According to LDA, Sc2CuLiTe4 [I-42m, no. 121] has a calculated min. direct gap of 1.290 eV.

According to PET-OMat-S (machine-learned potential), WTiSi4 [F222, no. 22] has a mean atomic volume of 13.9 Å3/atom.

According to HSE06, lanthanum cobaltate (LaCoO3) [Imma, no. 74] (on the lattice of LaAlO3) (remark: doubtful) has a calculated band gap of 2.59 eV. When unstrained LaCoO3 (R-3c) is measured, the band gap is 0.3 eV.

At the mBJ level, disilver telluride (Ag2Te) [Cmcm, no. 63] shows a calculated min. direct gap of 0.873 eV.